Relaxed structures from a DFT study of these cases:
- W on Ga's site with added H near the interface of amorphous Al2O3 on β-Ga2O3(-201)
- W on Ga's site near the interface of amorphous Al2O3 on β-Ga2O3(-201)

They can include metastable forms and reference structures, such as a clean host or a free molecule. Learned potentials proposed many of the starting structures, and made any amorphous part.

A periodic cell (Al48Ga59HO162W, charge +3, net moment 1 μB), relaxed in r2SCAN:
271
Lattice="10.5862 0 0 0.3246 10.5813 0 0 0 25.3893" pbc="T T T"
Al 0.477 9.916 0.026
Ga 5.996 8.67 0.141
Ga 3.707 6.645 0.209
Ga 7.842 0.133 0.426
Ga 9.904 2.237 0.354
Ga 1.714 4.221 0.447
O 3.402 4.848 0.809
O 5.473 6.932 0.786
O 7.627 9.066 1.048
O 1.007 2.658 1.088
O 0.425 5.506 1.063
O 8.42 6.128 1.145
O 4.786 9.944 1.099
O 9.608 0.458 1.179
O 3.905 1.903 1.236
O 6.231 4.01 1.152
O 6.676 1.426 1.258
O 2.636 7.681 1.267
O 10.51 8.479 1.294
O 1.87 10.42 1.301
O 8.838 3.374 1.396
Ga 6.489 5.869 2.005
Ga 4.37 3.751 2.069
Ga 3.237 9.264 2.144
Ga 2.108 1.588 2.222
Ga 1.066 7.169 2.212
Ga 8.723 8.007 2.175
Ga 5.097 0.782 2.407
Ga 7.299 2.887 2.468
Ga 9.414 4.935 2.451
Ga 10.87 10.103 2.615
O 4.973 5.292 3.118
O 2.796 3.198 3.155
O 9.929 6.703 3.242
O 7.157 7.339 3.152
O 3.347 0.372 3.285
O 5.54 2.509 3.322
O 7.704 4.623 3.341
O 2.094 6.03 3.42
O 4.31 8.187 3.411
O 1.523 8.819 3.379
O 0.662 1.058 3.49
O 9.299 9.427 3.46
O 6.48 10.25 3.508
O 8.35 1.761 3.596
O 10.545 3.927 3.564
Ga 3.815 6.485 3.911
Ga 1.688 4.35 4.037
Ga 6.019 8.522 3.978
Ga 7.827 0.089 4.125
Ga 10.04 2.256 4.117
Ga 3.233 0.51 5.127
Ga 9.799 6.876 5.099
Ga 5.431 2.624 5.165
Ga 7.616 4.75 5.177
Ga 1.422 8.947 5.199
O 4.923 0.952 5.729
O 9.304 5.214 5.737
O 7.11 3.081 5.762
O 3.711 6.594 5.836
O 0.88 7.289 5.75
O 3.09 9.436 5.762
O 2.107 1.709 5.941
O 4.276 3.82 5.91
O 1.534 4.485 5.913
O 6.466 5.945 5.918
O 8.654 8.043 5.934
O 5.9 8.698 5.877
O 7.724 0.252 5.977
O 9.908 2.388 5.976
O 10.852 10.143 5.995
Ga 0.54 1.149 6.932
Ga 2.733 3.236 6.916
Ga 4.914 5.355 6.87
Ga 1.953 6.213 6.898
Ga 7.106 7.472 6.906
Ga 4.159 8.333 6.879
Ga 9.257 9.589 6.938
Ga 6.293 10.468 6.945
Ga 8.151 2.019 6.986
Ga 10.337 4.144 6.957
O 3.171 5.001 7.923
O 5.335 7.101 7.922
O 2.598 7.748 7.948
O 9.36 0.772 7.982
O 6.603 1.418 8.008
O 0.967 2.905 7.964
O 8.791 3.554 8.019
O 0.413 5.653 8.014
O 7.493 9.216 7.966
O 4.76 9.862 7.985
O 1.577 0.11 8.206
O 3.762 2.207 8.213
O 5.924 4.326 8.222
O 8.107 6.424 8.226
O 10.274 8.534 8.215
Ga 1.409 8.984 8.543
Ga 3.294 0.509 8.717
Ga 9.812 6.84 8.747
Ga 5.464 2.629 8.757
Ga 7.628 4.741 8.778
Ga 3.1 5.055 9.746
Ga 5.316 7.191 9.745
Ga 9.236 0.914 9.818
Ga 0.819 3.044 9.796
Ga 7.384 9.38 9.805
O 0.344 1.363 10.394
O 2.51 3.463 10.408
O 4.708 5.606 10.434
O 6.922 7.704 10.435
O 9.079 9.808 10.391
O 1.406 9.04 10.494
O 5.924 0.007 10.602
O 3.157 0.624 10.603
O 8.091 2.104 10.624
O 5.336 2.765 10.641
O 10.236 4.206 10.625
O 1.926 6.269 10.596
O 9.725 7 10.643
O 4.152 8.424 10.587
O 7.508 4.894 10.671
W 2.542 7.865 11.468
Ga 1.407 0.362 11.6
Ga 6.554 1.529 11.64
Ga 3.594 2.416 11.626
Ga 4.74 10.071 11.647
Ga 8.693 3.62 11.658
Ga 5.754 4.516 11.676
Ga 0.217 5.703 11.655
Ga 7.904 6.621 11.706
Ga 10.009 8.742 11.655
O 0.801 7.486 12.548
O 2.048 1.826 12.642
O 4.168 3.974 12.623
O 2.932 9.592 12.595
O 10.778 10.246 12.556
O 4.754 1.151 12.705
O 6.965 3.277 12.716
O 6.328 6.069 12.707
O 8.554 8.152 12.706
O 7.598 0.419 12.817
O 1.319 4.716 12.835
O 9.144 5.426 12.768
O 5.721 8.919 12.826
O 9.771 2.555 12.854
O 3.49 6.873 12.854
Ga 9.296 0.859 13.371
Ga 0.872 3.019 13.36
Ga 3.006 5.128 13.426
Ga 7.398 9.363 13.449
Ga 5.221 7.299 13.495
H 1.144 7.729 13.505
Al 2.646 9.657 14.424
Al 4.626 1.124 14.52
Al 6.877 3.335 14.52
Al 9.102 5.532 14.59
O 1.872 8.136 14.75
O 6.258 1.714 14.923
O 4.337 10.063 14.914
O 8.531 3.889 15.024
O 1.245 0.28 15.11
O 9.061 0.992 15.194
O 0.87 3.053 15.228
O 5.646 4.483 15.182
O 2.885 4.979 15.209
O 10.734 5.881 15.244
O 3.522 2.259 15.341
O 7.931 6.673 15.318
O 5.262 7.356 15.338
O 7.211 9.486 15.285
Al 0.585 7.531 15.734
O 9.893 8.75 15.706
Al 6.359 6.02 15.902
Al 1.861 1.682 15.988
Al 4.069 3.844 16.072
Al 7.182 0.711 16.156
Al 9.475 2.743 16.229
Al 1.257 4.644 16.179
Al 5.421 9.077 16.213
Al 10.385 10.427 16.329
Al 8.27 8.311 16.45
O 5.516 0.211 16.979
O 7.815 2.346 16.959
O 10.591 1.507 17.098
O 10.365 4.114 17.18
O 8.606 10.328 17.307
O 2.572 4.177 17.39
O 6.773 5.243 17.419
O 1.241 7.21 17.363
O 6.641 8.157 17.384
O 3.876 9.176 17.374
O 2.538 1.199 17.601
O 1.02 9.762 17.56
O 5.007 3.468 17.655
O 9.099 7.123 17.714
Al 4.036 0.291 17.945
Al 2.294 8.586 17.861
Al 6.867 3.379 18.089
Al 0.963 0.759 18.409
Al 8.036 5.871 18.412
Al 3.733 4.121 18.707
Al 10.565 7.33 18.707
Al 7.777 0.527 18.916
Al 10.152 4.059 18.916
O 8.389 4.21 18.976
O 6.597 1.886 19.16
Al 6.617 8.284 19.169
O 10.662 5.713 19.548
O 2.298 8.067 19.576
O 4.354 0.467 19.688
O 4.144 5.559 19.654
O 0.496 2.806 19.77
O 7.435 6.792 19.771
O 4.952 8.354 19.768
O 7.567 9.614 19.766
O 9.191 0.691 19.889
O 10.327 8.566 19.919
O 1.194 0.193 20.002
O 3.466 2.944 19.994
Al 3.69 7.176 20.182
Al 5.197 2.072 20.303
Al 1.93 3.052 20.826
Al 4.418 9.739 20.834
Al 1.249 9.136 20.893
Al 9.062 9.586 20.929
Al 10.536 1.25 20.982
O 5.822 3.704 20.954
Al 0.316 5.804 21.317
Al 5.032 5.263 21.362
Al 7.972 6.475 21.445
O 1.643 4.639 21.657
O 9.239 5.218 21.828
O 4.096 6.826 21.842
O 2.923 9.421 21.797
O 0.953 7.324 21.942
O 8.665 8.011 21.938
O 10.601 10.203 21.936
O 5.401 1.456 21.981
O 1.552 1.826 21.974
O 6.401 6.206 22.118
O 5.551 9.306 22.11
O 9.498 2.193 22.238
O 8.156 10.551 22.319
O 4.275 4.355 22.747
Al 6.173 0.057 22.767
Al 5.615 3.11 22.779
Al 8.897 3.717 22.911
Al 5.498 7.628 22.864
Al 2.645 4.735 23.169
Al 9.249 0.647 23.26
O 7.201 3.686 23.486
Al 3.126 9.401 23.59
Al 1.751 1.706 23.702
Al 1.012 7.362 23.701
Al 8.647 8.266 23.7
O 6.94 7.947 24.004
O 3.075 0.524 24.108
O 2.065 3.393 24.156
O 2.207 6.122 24.188
O 9.903 7.018 24.207
O 4.283 8.141 24.204
O 1.536 8.94 24.249
O 0.246 1.009 24.359
O 5.291 2.4 24.415
O 9.776 4.135 24.398
O 9.421 9.711 24.409
O 6.229 10.484 24.517
O 8.279 1.656 24.671
Al 4.511 0.957 25.153
Al 6.84 2.869 25.151
Al 9.615 5.646 25.282

A periodic cell (Al48Ga59HO162W, charge +3, net moment 1 μB), relaxed in r2SCAN:
271
Lattice="10.5862 0 0 0.3246 10.5813 0 0 0 25.3893" pbc="T T T"
Al 0.477 9.931 0.014
Ga 5.993 8.682 0.125
Ga 3.696 6.66 0.194
Ga 9.895 2.255 0.344
Ga 7.838 0.146 0.414
Ga 1.705 4.235 0.439
O 3.39 4.864 0.817
O 5.462 6.947 0.783
O 7.617 9.082 1.048
O 0.995 2.677 1.094
O 0.417 5.522 1.068
O 8.413 6.143 1.146
O 4.78 9.949 1.095
O 9.603 0.47 1.177
O 3.894 1.912 1.23
O 6.22 4.023 1.158
O 6.668 1.435 1.264
O 2.631 7.688 1.27
O 10.503 8.49 1.295
O 1.864 10.429 1.298
O 8.829 3.382 1.406
Ga 6.472 5.882 2.002
Ga 4.356 3.762 2.068
Ga 3.231 9.273 2.134
Ga 2.098 1.598 2.212
Ga 1.056 7.178 2.208
Ga 8.711 8.017 2.168
Ga 5.089 0.789 2.393
Ga 9.402 4.946 2.448
Ga 7.285 2.897 2.467
Ga 10.859 10.108 2.607
O 4.96 5.303 3.128
O 2.787 3.205 3.163
O 9.916 6.713 3.248
O 7.143 7.35 3.155
O 3.337 0.38 3.279
O 5.522 2.517 3.326
O 7.691 4.635 3.344
O 2.077 6.044 3.435
O 4.291 8.198 3.425
O 1.509 8.826 3.382
O 0.653 1.064 3.488
O 9.286 9.435 3.459
O 6.457 10.262 3.52
O 8.331 1.772 3.604
O 10.53 3.943 3.574
Ga 3.799 6.495 3.917
Ga 1.676 4.358 4.038
Ga 6.002 8.531 3.978
Ga 7.812 0.096 4.117
Ga 10.027 2.264 4.101
Ga 3.21 0.517 5.114
Ga 9.787 6.88 5.1
Ga 5.402 2.63 5.166
Ga 7.592 4.759 5.176
Ga 1.404 8.951 5.2
O 4.891 0.96 5.75
O 9.278 5.225 5.748
O 7.08 3.091 5.767
O 0.862 7.3 5.776
O 3.067 9.449 5.769
O 2.093 1.716 5.942
O 4.257 3.83 5.931
O 1.518 4.499 5.922
O 6.444 5.949 5.937
O 3.688 6.608 5.86
O 8.635 8.043 5.941
O 5.868 8.702 5.891
O 7.694 0.251 5.973
O 9.89 2.393 5.965
O 10.825 10.149 5.982
Ga 0.519 1.149 6.912
Ga 2.706 3.25 6.92
Ga 10.319 4.145 6.946
Ga 4.891 5.361 6.893
Ga 1.934 6.23 6.928
Ga 7.087 7.473 6.914
Ga 4.13 8.336 6.874
Ga 9.239 9.593 6.928
Ga 6.263 10.466 6.946
Ga 8.126 2.016 6.966
O 9.331 0.77 7.962
O 6.577 1.414 8.013
O 0.949 2.904 7.95
O 8.777 3.542 8.01
O 3.143 5.025 7.963
O 0.391 5.654 8.024
O 5.312 7.098 7.953
O 2.581 7.79 7.992
O 7.45 9.21 7.962
O 4.715 9.851 8.03
O 1.542 0.119 8.206
O 3.738 2.227 8.224
O 5.913 4.334 8.239
O 8.091 6.428 8.249
O 10.244 8.545 8.226
Ga 1.364 9.001 8.623
Ga 3.252 0.543 8.706
Ga 5.448 2.635 8.764
Ga 7.628 4.729 8.778
Ga 9.801 6.849 8.753
H 3.728 8.699 9.693
Ga 9.187 0.922 9.789
Ga 0.801 3.013 9.778
Ga 3.032 5.083 9.797
Ga 5.354 7.06 9.776
Ga 7.313 9.365 9.792
O 0.295 1.352 10.375
O 2.479 3.449 10.406
O 9.007 9.82 10.355
O 4.681 5.538 10.474
O 6.909 7.681 10.453
O 4.058 8.338 10.534
O 1.408 9.106 10.542
O 3.138 0.566 10.618
O 8.046 2.095 10.614
O 5.311 2.735 10.648
O 10.188 4.173 10.57
O 1.877 6.298 10.629
O 6.19 10.555 10.617
O 7.494 4.885 10.67
O 9.754 7.014 10.672
Ga 1.346 0.324 11.575
Ga 6.521 1.507 11.635
Ga 3.556 2.393 11.627
Ga 0.203 5.623 11.583
Ga 9.912 8.788 11.624
Ga 8.663 3.598 11.651
Ga 5.737 4.476 11.71
Ga 7.893 6.593 11.732
Ga 4.703 10.071 11.709
W 2.248 7.838 11.828
O 10.707 10.244 12.542
O 2.002 1.8 12.608
O 4.738 1.141 12.717
O 6.963 3.268 12.723
O 4.16 3.903 12.65
O 9.157 5.413 12.743
O 6.33 6.039 12.714
O 0.776 7.572 12.75
O 8.511 8.149 12.689
O 2.888 9.546 12.711
O 7.561 0.406 12.811
O 9.754 2.549 12.836
O 1.308 4.693 12.802
O 5.68 8.875 12.805
O 3.532 6.791 12.894
Ga 9.254 0.866 13.37
Ga 0.854 2.999 13.375
Ga 3.003 5.071 13.431
Ga 5.217 7.252 13.529
Ga 7.355 9.349 13.451
Al 4.673 1.18 14.537
Al 6.908 3.364 14.534
Al 9.143 5.53 14.576
Al 2.758 9.692 14.569
O 6.306 1.741 14.939
O 4.449 10.121 14.937
O 8.569 3.889 15.024
O 1.283 0.324 15.086
O 9.091 0.994 15.192
O 0.875 3.079 15.235
O 5.679 4.514 15.185
O 2.903 5.001 15.218
O 0.204 5.876 15.156
O 3.546 2.296 15.336
O 7.991 6.676 15.305
O 7.255 9.492 15.278
O 5.327 7.37 15.352
O 2.234 8.257 15.393
O 9.971 8.738 15.619
Al 0.663 7.511 15.655
Al 6.424 6.045 15.92
Al 1.883 1.723 16.005
Al 4.097 3.873 16.083
Al 7.249 0.717 16.156
Al 9.537 2.748 16.244
Al 1.283 4.716 16.222
Al 5.515 9.088 16.227
Al 10.453 10.407 16.28
Al 8.364 8.33 16.469
O 5.619 0.22 17.02
O 7.887 2.332 16.993
O 0.084 1.48 17.091
O 10.394 4.129 17.192
O 1.231 7.014 17.301
O 8.676 10.289 17.28
O 2.604 4.146 17.384
O 6.852 5.246 17.414
O 6.713 8.144 17.374
O 3.999 9.166 17.365
Al 2.376 8.447 17.486
O 1.056 9.667 17.502
O 2.602 1.145 17.57
O 5.051 3.495 17.652
O 9.17 7.163 17.726
Al 4.108 0.264 17.95
Al 6.92 3.397 18.105
Al 1.048 0.629 18.346
Al 8.11 5.901 18.41
Al 3.762 4.115 18.707
Al 10.694 7.358 18.704
Al 7.789 0.531 18.891
Al 10.178 4.082 18.934
O 8.421 4.23 18.992
O 6.621 1.906 19.164
Al 6.639 8.279 19.159
O 2.277 8.028 19.39
O 4.153 5.568 19.626
O 10.679 5.731 19.558
O 4.386 0.477 19.692
O 4.968 8.355 19.75
O 7.575 9.623 19.747
O 0.484 2.852 19.823
O 7.456 6.795 19.763
O 9.18 0.699 19.89
O 10.342 8.587 19.911
O 1.195 0.216 19.981
O 3.478 2.947 19.993
Al 3.661 7.194 20.108
Al 5.22 2.085 20.304
Al 1.942 3.064 20.83
Al 1.257 9.158 20.835
Al 4.433 9.732 20.807
Al 10.537 1.282 20.948
Al 9.076 9.601 20.91
O 5.822 3.73 20.95
Al 5.025 5.295 21.337
Al 0.325 5.808 21.318
Al 7.979 6.484 21.437
O 1.656 4.649 21.668
O 2.921 9.408 21.743
O 9.245 5.23 21.839
O 4.089 6.857 21.787
O 0.968 7.33 21.927
O 8.673 8.021 21.925
O 10.613 10.227 21.921
O 5.423 1.485 21.986
O 1.566 1.829 21.968
O 6.399 6.228 22.103
O 5.541 9.33 22.11
O 9.501 2.208 22.239
O 8.16 10.548 22.32
O 4.287 4.395 22.748
Al 6.177 0.075 22.761
Al 5.621 3.144 22.773
Al 5.49 7.643 22.837
Al 8.902 3.731 22.911
Al 9.262 0.654 23.238
Al 2.652 4.748 23.17
O 7.205 3.71 23.492
Al 3.123 9.407 23.548
Al 1.752 1.715 23.691
Al 1.011 7.378 23.682
Al 8.645 8.288 23.68
O 6.936 7.966 23.991
O 3.076 0.526 24.087
O 2.074 3.4 24.157
O 2.203 6.133 24.192
O 9.903 7.037 24.201
O 4.275 8.146 24.184
O 1.539 8.955 24.235
O 0.248 1.024 24.36
O 5.285 2.425 24.413
O 9.776 4.145 24.41
O 9.424 9.726 24.405
O 6.227 10.503 24.515
O 8.273 1.672 24.672
Al 4.504 0.975 25.135
Al 6.837 2.886 25.145
Al 9.613 5.668 25.278

A periodic cell (Al48Ga59HO162W, charge +3, net moment 1 μB), relaxed in r2SCAN:
271
Lattice="10.5862 0 0 0.3246 10.5813 0 0 0 25.3893" pbc="T T T"
Al 0.479 9.919 0.021
Ga 5.997 8.671 0.135
Ga 3.707 6.646 0.209
Ga 7.84 0.137 0.418
Ga 9.903 2.238 0.352
Ga 1.713 4.223 0.446
O 3.402 4.849 0.805
O 5.474 6.932 0.778
O 7.628 9.068 1.037
O 1.006 2.659 1.08
O 0.428 5.51 1.057
O 8.421 6.131 1.138
O 4.788 9.946 1.091
O 9.607 0.459 1.17
O 3.905 1.905 1.231
O 6.226 4.015 1.152
O 6.675 1.429 1.253
O 2.634 7.685 1.258
O 10.511 8.482 1.286
O 1.87 10.421 1.294
O 8.827 3.377 1.383
Ga 6.482 5.87 2.005
Ga 4.365 3.752 2.069
Ga 3.236 9.265 2.141
Ga 2.106 1.589 2.216
Ga 1.065 7.173 2.21
Ga 8.72 8.007 2.169
Ga 5.093 0.782 2.404
Ga 9.406 4.938 2.446
Ga 7.292 2.889 2.468
Ga 10.869 10.101 2.612
O 2.79 3.2 3.148
O 4.967 5.293 3.119
O 7.151 7.34 3.146
O 9.924 6.704 3.235
O 3.343 0.37 3.278
O 5.532 2.508 3.32
O 7.696 4.626 3.337
O 2.092 6.029 3.412
O 4.306 8.183 3.405
O 1.52 8.819 3.377
O 9.293 9.427 3.448
O 0.658 1.06 3.478
O 6.474 10.247 3.502
O 8.346 1.759 3.586
O 10.54 3.927 3.552
Ga 3.808 6.485 3.919
Ga 1.682 4.351 4.033
Ga 6.012 8.52 3.98
Ga 7.822 0.087 4.117
Ga 10.035 2.256 4.108
Ga 3.223 0.506 5.121
Ga 9.788 6.873 5.092
Ga 5.415 2.623 5.164
Ga 7.596 4.754 5.175
Ga 1.415 8.94 5.203
O 4.912 0.948 5.725
O 9.288 5.211 5.725
O 0.87 7.28 5.74
O 7.097 3.079 5.752
O 3.697 6.592 5.842
O 3.085 9.431 5.753
O 2.097 1.709 5.927
O 4.264 3.818 5.915
O 1.524 4.484 5.907
O 6.447 5.943 5.929
O 8.639 8.038 5.924
O 5.885 8.692 5.878
O 7.712 0.246 5.966
O 9.899 2.385 5.964
O 10.834 10.147 5.963
Ga 0.533 1.136 6.917
Ga 2.717 3.234 6.914
Ga 10.324 4.137 6.941
Ga 4.892 5.356 6.885
Ga 1.936 6.217 6.91
Ga 7.09 7.472 6.91
Ga 4.135 8.33 6.891
Ga 9.256 9.582 6.924
Ga 6.282 10.459 6.936
Ga 8.14 2.012 6.97
O 0.956 2.898 7.946
O 3.152 4.997 7.937
O 5.305 7.101 7.947
O 2.572 7.758 7.946
O 9.348 0.764 7.961
O 6.594 1.409 7.998
O 8.778 3.548 8.005
O 0.393 5.642 7.999
O 7.482 9.206 7.954
O 4.754 9.852 7.992
O 1.566 0.101 8.187
O 3.746 2.195 8.208
O 5.911 4.32 8.219
O 8.095 6.427 8.223
O 10.272 8.533 8.198
Ga 1.4 8.982 8.62
Ga 3.277 0.497 8.706
Ga 5.45 2.621 8.739
Ga 9.807 6.843 8.726
Ga 7.616 4.74 8.759
Ga 9.209 0.903 9.792
Ga 0.808 3.033 9.774
Ga 3.067 5.054 9.769
Ga 5.239 7.188 9.776
Ga 7.36 9.35 9.788
O 0.306 1.372 10.379
O 2.498 3.436 10.403
O 6.865 7.692 10.438
O 9.042 9.806 10.379
O 4.693 5.573 10.453
O 1.341 9.134 10.515
O 3.15 0.582 10.604
O 8.07 2.091 10.612
O 5.327 2.736 10.624
O 10.227 4.196 10.601
O 1.905 6.263 10.575
O 9.714 6.994 10.629
O 6.22 10.55 10.592
O 7.506 4.884 10.653
O 4.013 8.342 10.661
Ga 1.348 0.32 11.556
Ga 6.531 1.507 11.609
Ga 3.573 2.367 11.602
Ga 8.684 3.614 11.627
Ga 0.234 5.697 11.598
Ga 10.014 8.756 11.628
Ga 4.713 10.028 11.625
Ga 5.752 4.488 11.66
Ga 7.909 6.613 11.677
W 2.409 7.856 11.651
O 2.016 1.788 12.622
O 4.183 3.891 12.63
O 0.831 7.552 12.553
O 10.723 10.262 12.572
O 4.741 1.121 12.69
O 6.964 3.276 12.7
O 9.165 5.436 12.744
O 6.358 6.035 12.703
O 8.538 8.156 12.671
O 2.852 9.589 12.671
O 7.551 0.428 12.823
O 1.308 4.707 12.818
O 5.685 8.903 12.828
O 9.739 2.568 12.851
O 3.506 6.798 12.984
Ga 0.854 3.003 13.321
Ga 9.249 0.874 13.354
Ga 3.019 5.05 13.39
Ga 7.378 9.351 13.419
Ga 5.241 7.251 13.473
Al 4.656 1.178 14.496
Al 6.885 3.374 14.495
Al 2.732 9.748 14.452
Al 9.121 5.551 14.556
O 6.276 1.756 14.931
O 4.396 10.122 14.932
O 8.537 3.915 15.023
H 2.816 7.412 14.976
O 1.253 0.26 15.141
O 2.181 8.142 15.088
O 9.072 1.012 15.189
O 0.879 3.055 15.202
O 5.654 4.519 15.173
O 2.889 5.019 15.199
O 0.182 5.893 15.218
O 3.527 2.286 15.328
O 7.962 6.699 15.303
O 5.269 7.376 15.335
O 7.238 9.498 15.266
Al 0.588 7.516 15.742
O 9.964 8.771 15.653
Al 6.388 6.051 15.9
Al 1.865 1.701 15.997
Al 7.217 0.728 16.139
Al 4.084 3.869 16.067
Al 9.489 2.757 16.214
Al 1.272 4.636 16.162
Al 5.472 9.101 16.215
Al 10.424 10.449 16.312
Al 8.312 8.35 16.439
O 5.569 0.22 16.999
O 7.854 2.339 16.979
O 10.63 1.525 17.081
O 10.385 4.126 17.166
O 8.646 10.309 17.278
O 2.592 4.177 17.374
O 6.804 5.256 17.405
O 1.254 7.211 17.368
O 6.677 8.163 17.372
O 3.91 9.191 17.371
O 2.564 1.204 17.596
O 5.029 3.486 17.644
O 1.038 9.771 17.56
O 9.138 7.146 17.689
Al 2.319 8.6 17.848
Al 4.069 0.304 17.944
Al 6.892 3.391 18.088
Al 0.983 0.77 18.412
Al 8.07 5.889 18.392
Al 3.751 4.125 18.7
Al 10.59 7.342 18.713
Al 7.799 0.541 18.893
Al 10.175 4.069 18.906
O 8.413 4.227 18.963
O 6.616 1.9 19.157
Al 6.639 8.295 19.16
O 10.677 5.722 19.543
O 4.155 5.567 19.641
O 2.316 8.077 19.563
O 4.375 0.476 19.687
O 7.591 9.63 19.746
O 0.521 2.813 19.753
O 7.47 6.808 19.753
O 4.973 8.36 19.759
O 9.218 0.707 19.86
O 10.343 8.578 19.917
O 1.216 0.202 20.002
O 3.482 2.95 19.985
Al 3.707 7.184 20.173
Al 5.218 2.08 20.303
Al 1.948 3.058 20.822
Al 4.434 9.745 20.829
O 5.834 3.714 20.949
Al 1.265 9.147 20.892
Al 9.074 9.597 20.922
Al 10.55 1.26 20.977
Al 0.329 5.809 21.316
Al 5.043 5.271 21.356
Al 7.988 6.486 21.433
O 1.656 4.645 21.652
O 9.251 5.226 21.82
O 4.108 6.834 21.832
O 2.938 9.426 21.791
O 0.965 7.332 21.936
O 8.675 8.023 21.931
O 10.611 10.216 21.926
O 5.412 1.467 21.98
O 1.56 1.836 21.969
O 6.414 6.219 22.098
O 5.57 9.313 22.1
O 9.507 2.203 22.227
O 8.166 10.567 22.301
O 4.285 4.364 22.74
Al 6.185 0.067 22.762
Al 5.625 3.119 22.78
Al 8.905 3.726 22.907
Al 5.51 7.637 22.856
Al 2.655 4.74 23.168
Al 9.255 0.656 23.254
O 7.209 3.698 23.485
Al 3.134 9.409 23.588
Al 1.756 1.713 23.7
Al 1.02 7.369 23.696
Al 8.655 8.268 23.697
O 6.948 7.948 23.997
O 3.082 0.532 24.102
O 2.072 3.399 24.152
O 2.219 6.13 24.181
O 9.911 7.022 24.199
O 4.294 8.151 24.195
O 1.542 8.948 24.24
O 0.25 1.014 24.351
O 5.3 2.408 24.413
O 9.784 4.142 24.392
O 9.425 9.717 24.397
O 6.238 10.49 24.51
O 8.282 1.66 24.662
Al 4.519 0.964 25.149
Al 6.848 2.878 25.153
Al 9.62 5.652 25.278
